Calculated properties

| Compound | Space group | System | Functional | Remark | Result |
|---|---|---|---|---|---|
| ordered Hf0.5Zr0.5Sb0.5As0.5 | P63mc | tantalum-on-zirconium substitution, site fraction 1/8 | DFT-r2SCAN | - | lattice parameter along the a axis 3.916 Å; lattice constant c 13.16 Å; ⟨dNN⟩ (dopant site, 6-fold coordination) 2.772 Å; relative variation of the volume per atom -0.850 % |
| HfZr2Zn3 | P4/mmm | neutral Zr-on-Hf antisite, 24-atom cell | DFT-HSE06 | - | electronic DOS in a window of about ±0.4 eV centered on the Fermi energy 0.285 states/eV per atom |
| LaIr2CoAl4 | R-3m | - | vdW-DF | - | electronic DOS in a window of about ±0.4 eV centered on the Fermi energy 0.437 states/eV per atom |
| Bi3Te2Se2 | C2/m | (110)-oriented surface, film thickness 4.2 Å | DFT-PBEsol | - | γ_surf 0.31 J/m2 |
| Pt2Pd4In | C2/m | (001) surface, 12.5 Å film | DFT-PBEsol | - | electronic DOS in a window of about ±0.2 eV centered on the Fermi energy 0.984 states/eV per atom |
| CoPtNi3 intermetallic | R3m | (11-20)-oriented surface, film thickness 3.9 Å | DFT (LDA) | doubtful: it includes the strain energy of another functional's geometry | γ_surf 3.07 J/m2 |
| ScPt2In intermetallic | P4/mmm | (110)-oriented surface, film thickness 17.0 Å | r2SCAN+SOC | - | γ_surf 0.92 J/m2 |
| Mo4BSi | P4/mcc | - | PET-OMat-S (machine-learned potential) | - | formation energy from the elements -0.31 eV per atom |
| Ni3AsS | - | (010) thin film, around 13 Å in thickness, indices relative to the ordered structure's axes, outermost S exchanged for O | DFT-PBEsol | - | mean NN distance 2.104 Å; geometric thickness (center to center of the outermost atoms) 10.97 Å; distance from a substituted site to the nearest host atom in the film 1.866 Å |
| Ti2TaSi6 (titanium tantalum silicide) | C222 | neutral silicon vacancy defect (10-fold site), 36-atom simulation cell | SOGGA | - | electronic DOS in a window of about ±0.4 eV centered on the Fermi energy 0.406 states/eV per atom |
| LiSrBi intermetallic | P4/nmm | zinc-on-lithium substitution, site fraction 1/8 | SevenNet-0 (machine-learned potential) | - | substitutional energy 0.95 eV |
| ordered Hf0.5Zr0.5Cu3 | Pmm2 | iron-on-copper substitution (site 3 of 4), site fraction 1/24 | HSEsol | - | electronic DOS in a window of about ±0.4 eV centered on the Fermi energy 0.375 states/eV per atom |
| ZrTa2WC4 (zirconium tantalum tungsten carbide) | R3m | (11-20)-oriented surface, film thickness 7.9 Å | optB88-vdW | - | electronic DOS in a window of about ±0.2 eV centered on the Fermi energy 0.445 states/eV per atom |
| CoCuAl2 intermetallic | Fm-3m | lithium-on-copper substitution, site fraction 1/8 | DFT-r2SCAN | - | lattice parameter along the a axis 5.779 Å; ⟨dNN⟩ (dopant site, 8-fold coordination) 2.492 Å; relative variation of the volume per atom 0.130 % |
| BaZn2AlGe (barium zinc aluminum germanide) | I4mm | (100)-oriented surface, film thickness 13.3 Å | OFR2 | - | work function φ 3.25 eV |
| KLaHf2O6 | C2/m | - | MACE-MPA-0+D3(BJ) (machine-learned potential) | - | mean atomic volume 18.8 Å³/atom |
| MoSCl3 | P-1 | arsenic-on-sulfur substitution, site fraction 1/8 | r2SCAN+rVV10 | - | total magnetization of the cell 7 μ_B; maximum atom-resolved spin moment 0.767 μ_B |
| PtSSe | Cm | - | r2SCAN+D3(BJ) | - | lattice parameter along the a axis 21.71 Å; lattice parameter b 3.637 Å; lattice constant c 6.300 Å; conventional unit-cell parameter β 106.9 deg |
| CaCrF5 (calcium chromium fluoride) | C2/c | yttrium-on-calcium substitution, site fraction 1/4 | r2SCAN+rVV10 | doubtful: it includes the strain energy of another functional's geometry | substitutional energy -0.55 eV |
| V3Mn4Si (vanadium manganese silicide) | R-3m | tungsten-on-vanadium substitution (8-fold site), site fraction 1/12 | PET-OMat-S (machine-learned potential) | - | substitutional energy 0.53 eV |
| paramontroseite vanadium dioxide | - | lead-on-vanadium substitution, site fraction 1/8 | DFT-r2SCAN | - | electronic DOS in a window of about ±0.4 eV centered on the Fermi energy 0.218 states/eV per atom; spin polarization near the Fermi level 91.95 %; total magnetization of the cell 5 μ_B; maximum atom-resolved spin moment 0.979 μ_B |
| ordered Zn2PBr0.5Cl0.5 | I-4 | - | DFT-PBEsol | - | volumetric mass density 4.120 g/cm³; mean NN distance 2.355 Å; lattice parameter along the a axis 5.568 Å; lattice constant c 11.41 Å; mean bond length at the Br site for 4-fold coordination 2.651 Å; mean bond length at the Cl site for 4-fold coordination 2.594 Å |
| SrAu2Cu intermetallic | R-3m | (10-10)-oriented surface, film thickness 7.7 Å | r2SCAN+SOC | doubtful: it includes the strain energy of another functional's geometry | γ_surf 1.00 J/m2 |
| AgNi2GaF8 (silver nickel gallium fluoride) | Cmmm | (010)-oriented surface, film thickness 10.1 Å | PBEsol+DMFT | - | calculated band gap 3.24 eV |